Computed values

When CdNaGeAs2 (space group P-1, no. 2) is calculated with r2SCAN, the shear modulus is 12 GPa and the Young's modulus is 32 GPa. When Be2ZnSe3 (space group Fdd2, no. 43) is calculated with r2SCAN+rVV10, the density-of-states mass of the electrons is 0.43 mₑ, the density-of-states mass of the holes is 1.32 mₑ, the electrons' least distance to the next band, among the states near their edge is 0.00 eV, the electron mass in the lightest direction is 0.28 mₑ, the electron mass in the heaviest direction is 0.79 mₑ and the distance from the electrons' edge to the other spin's is 0.00 eV. When MnTa2B2 (space group P4/mbm, no. 127) is calculated with r2SCAN, the density is 13.01 g/cm³, the energy above competing phases is 10 meV/atom, the cohesive energy is 7.00 eV/atom and the states at Fermi level is 0.41 per eV per atom. When HgAg2GeTeSe3 (space group P1, no. 1) is calculated with r2SCAN, the shear modulus is 12 GPa and the Young's modulus is 29 GPa. We ran r2SCAN+rVV10 on kesterite ZnCu2SiTe4 and found that its volume is 26.2 Å³/atom. We ran HSE06 on Mg2Si2SbP3 (space group C2, no. 5) and found that its volume is 22.7 Å³/atom. When the (101) surface of Tl2SeO4 (space group Pnma) is calculated with r2SCAN+rVV10 (remark: perhaps lowered by a distortion), the surface energy is 0.23 J/m2. We ran r2SCAN on InBiSeS2 (space group Pnma, no. 62) and found that its bulk modulus is 28 GPa. We ran r2SCAN on the (100) surface of La16RuO16Se3S8 (space group Cm) and found that its surface energy is 0.65 J/m2. We ran r2SCAN on AlAuNi2 (space group P4/mmm, no. 123) and found that its bulk modulus is 181 GPa. When a (100) slab of CdBeGe2P4 (space group I-4, no. 82) is calculated with the study of adsorption in HSE06+D4 (starting from r2SCAN's structures), the adsorption energy of O by HSE06+D4 is -0.57 eV, the adsorption energy of S by HSE06+D4 is -1.32 eV and the adsorption energy of O less that of S by HSE06+D4 is 0.75 eV. When ZrHf15Y16O56 (space group R-3m, no. 166) is calculated with r2SCAN, the formation energy is -3.83 eV/atom. When columbite-type MgV2O6 (space group Pbcn) is calculated with HSE06, the calculated least direct gap is 3.78 eV, the density is 4.09 g/cm³ and the energy above competing phases is 76 meV/atom. We ran r2SCAN on the (210) surface of Ti2TcOs (space group Fm-3m) and found that its work function is 4.01 eV. When Ni25Si9 (space group P-3, no. 147) is calculated with r2SCAN, harmonic, the lowest optical phonon at Γ (negative if imaginary) by r2SCAN is -40 cm⁻¹, the highest phonon at Γ without the LO shift by r2SCAN is 428 cm⁻¹, the lowest phonon among the waves that double the cell (negative if imaginary) by r2SCAN is -25 cm⁻¹, the most imaginary phonon (negative, or 0 if there is none) by r2SCAN is -40 cm⁻¹ and the top of the phonon spectrum by r2SCAN is 428 cm⁻¹. We ran r2SCAN on Nb4LaO6 (space group P4/mmm, no. 123) and found that its bulk modulus is 217 GPa.